Computed values

At the HSE06 hybrid DFT level, the nitrogen-on-oxygen substitutional defect in amorphous indium-gallium-zinc oxide (In:Ga:Zn molar ratio of 4:1:1) (O site, originally CN = 3 with r(O–In) = 2.08, 2.12, 2.13 Å) (remark: a learned potential made the glass; not checked against measurements, and a related check on crystals missed; one site in one model) shows an energy change on filling the oxygen vacancy from ½N2 (charge 0 before and -1 after, Fermi level at the conduction band edge, negative if favourable) of 1.79 eV and an energy change on filling the oxygen vacancy from ½N2 (charge +2 before and -1 after, Fermi level at the conduction band edge, negative if favourable) of 2.21 eV. At the r2SCAN+rVV10 level, Ba-doped Sr3Ti2O7 (Ruddlesden-Popper phase, 1 Sr replaced per 2 formula units) (stress-free, space group Cmmm) (remark: not checked against measurements) shows a relative contribution of O orbitals to the VB edge of 0.98 and a normalized projection of the CBM onto Ti atoms of 0.95. According to r2SCAN on HSE06 geometries, H_i in zinc blende GaAs (charge 0, spin 1/2, about C3v symmetry, nucleus: As with 4 Ga at 2.43 to 2.46 Å, 3.63 Å from the atom with the most spin, mean of 3 alike) (remark: this charge is never the stable one) has a C_Q(⁷⁵As) of -13.5 MHz and an atomic spin population (Voronoi partitioning) of 0.011 electrons. At the B2GP-PLYP-D3(BJ)//ωB97X-D3(BJ) level, gaseous GeBr3 (name: tribromogermyl radical) (remark: not checked against measurements) shows a vertical IP of 9.00 eV, an adiabatic ionisation potential (AIP) of 8.06 eV, an EA_v of 2.95 eV, an adiabatic electron affinity of 3.79 eV and a vertical detachment energy of the anion of 4.31 eV. According to RPBE//rev-vdW-DF2, Ru(CH2CHCHCH2)(PhEt) adsorbed on Ru(10-15) (PhEt: ethylbenzene) (remark: the same calculation in rev-vdW-DF2 missed its lab check) has a binding energy to the surface (negative if bound) of -1.76 eV and a formation energy, ΔE_form, using solid Ru, CH4 gas and H2 gas as references of 12.86 eV. According to transition-state theory on ωB97M-V//r2SCAN+rVV10, the reaction Mo(CO)6 → Mo(CO)5* + CO at a full inhibitor layer of 1,2,4-triazole (bound by triazole + OH* → C2H2N3* + H2O; 3.4 per nm²) on amorphous SiO2 with 4.1×10¹⁴ OH/cm² (cell footprint 1.45 nm², gas pressure set to 10 Pa) (remark: not checked against measurements; one patch of a glass that a learned potential made; the slab has a lower form; with estimated vibrations) has a log10 of the rate constant from the adsorbed state in s⁻¹ at 250 °C of -3.5. According to ωB97M-V//ωB97X-D3(BJ), the reaction GeF2(NH2)(g) + e⁻ → GeF(NH2)(g) + F⁻(g) (remark: not checked against measurements) has a reaction threshold energy from thermochemistry at 0 K of -0.28 eV. At the ωB97M-V//ωB97X-D3(BJ) level, the reaction CoOF(g) + e⁻ → CoO(g) + F⁻(g) (remark: not checked against measurements) shows a reaction threshold energy from thermochemistry at 0 K of 1.58 eV.